DFT results

| Crystal | Space group | System | Method | 1D u_rms (Ba, 298 K, PBEsol) [Å] |
|---|---|---|---|---|
| BaAgAs | No. 194 | element: Ba | PBEsol, harmonic | 0.103 |